First-principles data

V4GaAl4 (I4/mmm); r2SCAN; electrons per atom (filled shells, Al 3p) 2.3; band centre from the Fermi level (filled shells, Al 3p) -4.13 eV
InPd2Ti2 (#127); r2SCAN; electrons per atom (filled shells, In 5p) 2.5; band centre from the Fermi level (filled shells, In 5p) -3.03 eV
YCe2LaS4 (#10); r2SCAN; electrons per atom (filled shells, Y 4d) 2.0; electrons per atom (filled shells, S 3p) 4.5; band centre from the Fermi level (filled shells, S 3p) -4.89 eV
AgMg11Ca (#12); r2SCAN; electrons per atom (filled shells, Ag 4d) 9.9; band centre from the Fermi level (filled shells, Ag 4d) -5.29 eV
Ir2LuBa3O9 (#194); r2SCAN; electrons per atom (filled shells, Ir 5d) 6.5; band centre from the Fermi level (filled shells, Ir 5d) -4.28 eV; electrons per atom (filled shells, O 2p) 5.0; band centre from the Fermi level (filled shells, O 2p) -3.62 eV
Ca2GeO4 (#70); r2SCAN; electrons per atom (filled shells, Ge 4s) 0.5; band centre from the valence band top (filled shells, Ge 4s) -5.96 eV; electrons per atom (filled shells, Ge 4p) 1.0; band centre from the valence band top (filled shells, Ge 4p) -3.24 eV; electrons per atom (filled shells, O 2p) 5.2; band centre from the valence band top (filled shells, O 2p) -1.59 eV
PdTe5 (P2/m); r2SCAN+rVV10; electrons per atom (filled shells, Pd 4d) 9.1; band centre from the Fermi level (filled shells, Pd 4d) -3.71 eV; electrons per atom (filled shells, Te 5s) 1.9; band centre from the Fermi level (filled shells, Te 5s) -11.55 eV; electrons per atom (filled shells, Te 5p) 4.0; band centre from the Fermi level (filled shells, Te 5p) -3.34 eV
Cr2RuRh (Cm); r2SCAN; electrons per atom (filled shells, Cr 3d) 4.9; band centre from the Fermi level (filled shells, Cr 3d) -2.25 eV; electrons per atom (filled shells, Ru 4d) 7.3; band centre from the Fermi level (filled shells, Ru 4d) -2.76 eV; electrons per atom (filled shells, Rh 4d) 8.2; band centre from the Fermi level (filled shells, Rh 4d) -3.26 eV
GaCuTa (#38); r2SCAN; electrons per atom (filled shells, Ta 5d) 4.1; band centre from the Fermi level (filled shells, Ta 5d) -1.87 eV; electrons per atom (filled shells, Cu 3d) 9.6; band centre from the Fermi level (filled shells, Cu 3d) -3.47 eV; electrons per atom (filled shells, Ga 4s) 1.0; band centre from the Fermi level (filled shells, Ga 4s) -7.58 eV
Sr3Ca12Y (P4/mmm); r2SCAN; electrons per atom (filled shells, Y 4d) 2.4; band centre from the Fermi level (filled shells, Y 4d) -0.63 eV
InZr2C MAX phase; r2SCAN; electrons per atom (filled shells, Zr 4d) 2.9; band centre from the Fermi level (filled shells, Zr 4d) -2.34 eV; electrons per atom (filled shells, In 5s) 1.2; band centre from the Fermi level (filled shells, In 5s) -5.14 eV; electrons per atom (filled shells, In 5p) 2.2; band centre from the Fermi level (filled shells, In 5p) -2.14 eV
GaPt3Pd6 (#11); r2SCAN; electrons per atom (filled shells, Pd 4d) 9.3; band centre from the Fermi level (filled shells, Pd 4d) -2.78 eV; electrons per atom (filled shells, Pt 5d) 9.0; band centre from the Fermi level (filled shells, Pt 5d) -2.94 eV; electrons per atom (filled shells, Ga 4s) 1.1; band centre from the Fermi level (filled shells, Ga 4s) -7.25 eV